Simulation summary

amorphous SiO₂ surface with OH at an areal density of 4.1 nm⁻², O atom (in C12H28HfO4; bonded to C and Hf, and to Si of the surface) of reacted Hf(OiPr)4 (split into C9H21HfO3 (on O) and C3H7O (on Si)), coverage 0.34 per nm² by PBEsol ΔSCF on r2SCAN+rVV10 geometries (remark: not checked against measurements; one small patch, and a learned potential made the glass; the surface is metastable, as it has a lower form; other products may be lower) → core-level O 1s binding-energy shift (relative to O bonded to C and Hf in gaseous Hf(OiPr)4) 1.58 eV